When the Al–vacancy complex (Al_Ga–Vac_Ga) in InGaZnO4 in P2/m (Ga and Zn ordered in rows, charge -2, spin 1/2, about Cs symmetry, nucleus: Zn with 5 O at 1.99 to 2.08 Å, 2.08 Å from the atom with the most spin, mean of 2 alike) is calculated with DFT-HSE06 (remark: the isotropic part lacks core polarization), the principal component of A(⁶⁷Zn) with the smallest absolute value is -9.19 MHz, the middle ⁶⁷Zn A-tensor principal value (ordered by magnitude) is -9.26 MHz and the zinc-67 hyperfine interaction along the principal axis of strongest coupling is -10.6 MHz.
When Sn on Zn's site next to a vacancy of Zn in wurtzite ZnO in P63mc (charge +1, spin 1/2, about C1 symmetry, nucleus: Zn with 4 O at 1.94 to 2.00 Å, 2.0 Å from the atom with the most spin) is calculated with DFT-HSE06 (remark: the isotropic part lacks core polarization), the principal component of A(⁶⁷Zn) with the smallest absolute value is -17.7 MHz, the middle ⁶⁷Zn A-tensor principal value (ordered by magnitude) is -18.6 MHz and the zinc-67 hyperfine interaction along the principal axis of strongest coupling is -23.8 MHz.